DFT results

r2SCAN gives an O atom (bonded to 2 In and 2 Zn; 3.08 Å from the defect) at interstitial H (charge -1; as H on metal; nearest metals In at 1.8 Å, In at 2.9 Å, Zn at 3.3 Å, In at 3.4 Å and Zn at 3.5 Å) in amorphous InGaZnO4 of low density (5.24 g/cm³) (remark: not checked against measurements; a learned potential made the glass; usually not the lowest form at this charge; without the cell's charged background, about 0.2 eV higher per unit of positive charge; with the core hole its sign may differ) an O 1s binding energy shift in the initial-state approximation, relative to the O mean in the pristine film of 0.06 eV and an O 1s binding energy shift in the initial-state approximation, relative to the same atom without the defect of -0.31 eV.